First-principles data

According to r2SCAN on r2SCAN+rVV10 geometries, a surface Zr atom (bonded to 6 O, and to Cl of the adsorbate; 1.5 Å below the adsorbate-free surface's top heavy atom) beside reacted SiH2Cl2 (split into SiH2 (on O) and 2 × Cl (on Zr)) on hydroxylated (-111) surface of monoclinic ZrO<sub>2</sub> with 4.5 bridging OH groups per nm² (adsorption density 0.75 nm⁻²) (remark: other products may be lower) has a Zr Bader charge (ground state) of 2.63 e and a net Bader charge of the core-ionized zirconium atom, core-hole charge included of 2.67 e.